Calculated properties

With PBEsol, we obtain for RhCu2In [I-4m2, no. 119] an elastic constant C13 of 150.5 GPa, an elastic constant C33 of 202.8 GPa, an elastic constant C44 of 73.27 GPa, a Poisson's ratio (Hill average) of 0.367, a longitudinal speed of sound in a polycrystal of 4.730 km/s and a transverse speed of sound in a polycrystal of 2.169 km/s.
Calculations on Hf6FeAs2 [P-62m, no. 189] with PBEsol (remark: doubtful) yield an elastic constant C13 of 95.25 GPa and an elastic constant C33 of 235.0 GPa.
With PBEsol, we obtain for AuGa5Te8 [P-42m, no. 111] an elastic constant C13 of 24.71 GPa, an elastic constant C33 of 48.71 GPa, an elastic constant C44 of 21.02 GPa and a Poisson's ratio (Hill average) of 0.279.
With PBEsol, we obtain for CsAcTe2 [R-3m, no. 166] an elastic constant C13 of 17.40 GPa, an elastic constant C33 of 39.85 GPa, an elastic constant C44 of 16.07 GPa, a Poisson's ratio (Hill average) of 0.273, a longitudinal speed of sound in a polycrystal of 2.735 km/s and a transverse speed of sound in a polycrystal of 1.529 km/s.
Calculations on TiTaIn2 [P4/mmm, no. 123] with PBEsol yield an elastic constant C13 of 95.78 GPa, an elastic constant C33 of 183.4 GPa, an elastic constant C44 of 86.09 GPa, a Poisson's ratio (Hill average) of 0.299, a longitudinal speed of sound in a polycrystal of 4.543 km/s and a transverse speed of sound in a polycrystal of 2.430 km/s.
Calculations on CoAg2Al2 [R3m, no. 160] with PBEsol yield an elastic constant C13 of 72.47 GPa, an elastic constant C33 of 220.2 GPa, an elastic constant C44 of 31.79 GPa, a largest spin moment on one atom of 1.002 μB, a Poisson's ratio (Hill average) of 0.350 and a longitudinal speed of sound in a polycrystal of 4.906 km/s.
Calculations on ordered Mg0.4Cd0.2Zn0.4Se [I-4m2, no. 119] with PBEsol yield an elastic constant C13 of 46.90 GPa, an elastic constant C33 of 72.16 GPa, an elastic constant C44 of 25.98 GPa, a Poisson's ratio (Hill average) of 0.343, a longitudinal speed of sound in a polycrystal of 4.188 km/s and a transverse speed of sound in a polycrystal of 2.046 km/s.
Calculations on Mn2Co [I41/amd] with PBEsol (remark: not the ground state; doubtful) yield an elastic constant C13 of 132.7 GPa, an elastic constant C33 of 314.3 GPa, an elastic constant C44 of 196.7 GPa, a largest spin moment on one atom of 1.710 μB, a Poisson's ratio (Hill average) of 0.206 and a longitudinal speed of sound in a polycrystal of 6.606 km/s.
Calculations on Co3Zn [P-6m2, no. 187] with PBEsol yield an elastic constant C13 of 105.5 GPa, an elastic constant C33 of 355.6 GPa, an elastic constant C44 of 86.61 GPa, a largest spin moment on one atom of 1.571 μB and a Poisson's ratio (Hill average) of 0.334.
With r²SCAN, we obtain for TaAlN2 [P3m1] an elastic constant C13 of 205.8 GPa, an elastic constant C33 of 415.0 GPa, an elastic constant C44 of 56.02 GPa, a Poisson's ratio (Hill average) of 0.338, a longitudinal speed of sound in a polycrystal of 6.146 km/s and a transverse speed of sound in a polycrystal of 3.041 km/s.
Calculations on YTlGeBr6 [P312, no. 149] with PBEsol yield an elastic constant C13 of 11.80 GPa, an elastic constant C33 of 13.82 GPa, an elastic constant C44 of 7.14 GPa, a Poisson's ratio (Hill average) of 0.340, a longitudinal speed of sound in a polycrystal of 2.279 km/s and a transverse speed of sound in a polycrystal of 1.122 km/s.
With PBEsol, we obtain for CoPtCu [P4mm, no. 99] an elastic constant C13 of 198.4 GPa, an elastic constant C33 of 250.4 GPa, an elastic constant C44 of 118.2 GPa, a largest spin moment on one atom of 1.808 μB, a Poisson's ratio (Hill average) of 0.338 and a longitudinal speed of sound in a polycrystal of 4.854 km/s.